Simulation summary

Crystal  Case  Functional  Remark  Absolute height of the 1st of 2 peaks in the oxygen K-edge absorption spectrum [Mb]  Oxygen K-edge photoabsorption cross section at peak 2 of 2 [Mb]
amorphous InGaZnO4 (cooled at 270 K/ps)  O atom (neighbours Zn at 1.91 Å (which has 4 O), Zn at 1.95 Å (3 O), Zn at 2.05 Å (4 O), In at 2.23 Å (5 O); 2.68 Å from the defect) at an O vacancy (charge 0; the missing O was bonded to 2 In, 1 Ga and 1 Zn; nearest metals Ga at 1.6 Å, In at 1.9 Å, Zn at 2.0 Å, In at 2.3 Å and In at 3.6 Å), 1 eV broadening, energy scale calibrated to ZnO's measured peak  r²SCAN with a full core hole  not checked against measurements; a learned potential made the glass  1.12  0.42